Simulation summary

- Si(110) with H termination away from the reaction site, reaction GeH2(g) → GeH2* (addition to dangling bonds; the Ge atom bridges the two sites) at two bonded surface atoms (bare Ge and bare Ge), 1.25 nm² supercell: RPBE//r2SCAN+rVV10 (remark: not checked against measurements) reaction energy (from the separated reactants to the product) -1.43 eV
- amorphous SiO2 with 4.1 OH per nm², reaction [C2H3O2]* + Hf(NO3)4 → NO3* + [C2H3O2]Hf(NO3)3 at a full inhibitor layer of acetic acid (bound by AcOH + OH* → C2H3O2* + H2O; 3.4 per nm²), 1.45 nm² cell: HSE06-D3(BJ)//r2SCAN+rVV10 (remark: not checked against measurements; one patch of a glass that a learned potential made; the slab has a lower form) reaction energy (from the separated reactants to the adsorbed products) -0.69 eV, reaction energy (from the separated reactants to the separated products) 0.36 eV
- the reaction CCHC(C)CHCCHC* → CCHC(C)CHC* + CHC* on Ru(10-11): rev-vdW-DF2 (remark: not checked against measurements) reaction energy (each species adsorbed separately) -0.15 eV
- bare Cu(111), reaction HfCp(NMe2)3 → Hf(C5H5)(NMe2)2* + NMe2* (HfCp(NMe2)3 = (cyclopentadienyl)tris(dimethylamido)hafnium) at a full inhibitor layer of diethyl sulfide (bound by Et2S → C4H9S* + ½ H2; 2.7 per nm²), less one molecule per cell,, 1.48 nm² cell: optB88-vdW//r2SCAN+rVV10 (remark: not checked against measurements; the inhibitors move aside, over an unknown barrier) reaction energy (from the separated reactants to the adsorbed products) 0.33 eV
- dissociation of adsorbed CO into C and O adatoms on Rh(211) at an initial O coverage of 7.5 nm⁻², supercell area of 1.07 nm²: optB88-vdW//rev-vdW-DF2 (remark: not checked against measurements; the layer rearranges into a higher form than its reference, and a lower one may exist) reaction energy (each species adsorbed separately) 1.58 eV
- elementary step CH3NCCH2* + * → CH3NCCH* + H* on RuAl(100) with Al termination: optB88-vdW//rev-vdW-DF2 (remark: not checked against measurements) reaction energy (each species adsorbed separately) 0.66 eV
- H2(a) + F(a) → HF(a) + H(a) on Mo(111): RPBE//rev-vdW-DF2 (remark: not checked against measurements) reaction energy (each species adsorbed separately) 0.65 eV
- the reaction Mo(NH2)I* → Mo(NH)I* + H* on Mo/N-terminated β-Mo2N(001): optB88-vdW//rev-vdW-DF2 (remark: this method puts whole depositions too far uphill; the program warned about an electronic state) reaction energy (each species adsorbed separately) 0.07 eV
- SiH2SiH2* → 2 SiH2* on Co/Si-terminated CoSi(100): r2SCAN+rVV10//rev-vdW-DF2 (remark: not checked against measurements; the slab's lower magnetic state isn't used) reaction energy (each species adsorbed separately) 0.13 eV
- Si(100)-(2×1) slab fully H-capped at the dimers, one H per dimer atom, etch step F2(g) → F (on a further Si and a further Si) + F (on its neighbour Si), with the surface's Si-Si parted (the first reaction of F2 near the Si-Si back bond of (*Si)2(*SiH)SiF), 1.18 nm² supercell: rev-vdW-DF2//r2SCAN+rVV10 (remark: not checked against measurements) reaction energy (from the separated reactants to the product) -5.44 eV
- a-Al2O3 surface, OH coverage 7.2 nm⁻², etch step *Al + *OH + HBr(g) → *Al-Br + H2O(g) (HBr turning OH into H2O), 1.11 nm² supercell: ωB97M-V//r2SCAN+rVV10 (remark: not checked against measurements; one patch of a glass that a learned potential made; other bonds change too; the surface is metastable, as it has a lower form) reaction energy (from the separated reactants to the separated products) -0.25 eV, reaction energy (from the separated reactants to the adsorbed products, before desorption) -0.73 eV
- the reaction Ni(tmeda)Cl2* + SiH3* → Ni(tmeda)Cl* + SiH3Cl* on Ni/Si-terminated NiSi(111), tmeda: tetramethylethylenediamine: optB88-vdW//rev-vdW-DF2 (remark: this method puts whole depositions too far uphill) reaction energy (each species adsorbed separately) -0.64 eV
- amorphous Si3N4 with 4.3×10¹⁴ cm⁻² NH2 and 4.3×10¹⁴ cm⁻² NH, reaction N-H* + Mo(NMe2)4 → N-Mo(NMe2)3* + HNMe2 (Mo(NMe2)4 = tetrakis(dimethylamido)molybdenum), surface cell area 1.16 nm²: optB88-vdW//r2SCAN+rVV10 (remark: not checked against measurements; its edge-sharing tetrahedra may be unusually reactive; one patch of a glass that a learned potential made; the slab has a lower form) reaction energy (from the separated reactants to the separated products) -0.54 eV
- the reaction SiCl2(CH3)2* → SiCl2CH3* + CH3* on Ir(111): optB88-vdW//rev-vdW-DF2 (remark: not checked against measurements) reaction energy (each species adsorbed separately) -1.00 eV
- reaction C2H2* → 2 CH* on Si-terminated tetragonal MoSi2(112) precovered with 7.3 Si per nm², supercell area of 1.24 nm²: r2SCAN+rVV10//rev-vdW-DF2 (remark: not checked against measurements; the surface itself rearranges; the layer rearranges into a lower form than its reference; the search may have missed a lower arrangement of the layer) reaction energy (each species adsorbed separately) 0.25 eV
- otherwise H-terminated GaN(0001)-(2×2) with N adatoms, reaction CH3* + H* → CH4(g) (recombinative desorption) at an adatom and the nearest rest atom (N-CH3 and Ga-H), 1.05 nm² supercell: RPBE//r2SCAN+rVV10 (remark: not checked against measurements) reaction energy (to the separated products) 1.36 eV, reaction energy (to the adsorbed products, before desorption) 1.49 eV, desorption energy of the gaseous product -0.13 eV
- the reaction CH3N(CH)CH2CN(CH3)CH3* → CH3N(C)CH2CN(CH3)CH3* + H* on Ni(111): RPBE//rev-vdW-DF2 (remark: not checked against measurements) reaction energy (each species adsorbed separately) -0.57 eV
- clean tungsten (110) surface, reaction [S]* + Si2Cl6 → Cl* + [S]Si(SiCl3)Cl2* at a full inhibitor layer of butanethiol (bound by BuSH → C4H9* + S* + ½ H2; 2.7 per nm²), surface cell area 1.48 nm²: r2SCAN+rVV10 (remark: not checked against measurements) reaction energy (from the separated reactants to the adsorbed products) -0.07 eV
- the reaction CH2CHC* → CHCHC* + H* on Si-terminated ZrSi2(021) (axes c < a < b): rev-vdW-DF2 (remark: not checked against measurements) reaction energy (each species adsorbed separately) -0.52 eV
- otherwise clean GaAs(111)A-2×2, reaction C2H5* → H* + C2H4(g) (β-hydride elimination; the group's β H atom goes to a surface Ga atom that is two bonds from its site) at two bonded surface atoms (Ga-C2H5 and bare As), 1.66 nm² cell: HSE06-D3(BJ)//r2SCAN+rVV10 (remark: not checked against measurements) reaction energy (to the separated products) 1.62 eV, reaction energy (to the adsorbed products, before desorption) 1.13 eV, desorption energy of the gaseous product 0.50 eV
- reaction AlH2(iPr-amd)* → AlH2* + iPr-amd* on Al/Co-terminated CoAl(110), iPr-amd: N,N'-diisopropylacetamidinate: r2SCAN+rVV10//rev-vdW-DF2 (remark: this method puts whole depositions too far uphill; the slab's lower magnetic state isn't used) reaction energy (each species adsorbed separately) 1.18 eV
- elementary step Ni(CH2CHCH2)* + * → Ni(CH2CHCH)* + H* on NiSi2(111) with Si termination: r2SCAN+rVV10//rev-vdW-DF2 (remark: this method puts whole depositions too far uphill) reaction energy (each species adsorbed separately) 0.84 eV
- reaction Al(C2H5)(acac)* → Al(acac)* + C2H5* on Al/Rh-terminated RhAl(110), acac: acetylacetonate: rev-vdW-DF2 (remark: this method puts whole depositions too far uphill) reaction energy (each species adsorbed separately) 0.31 eV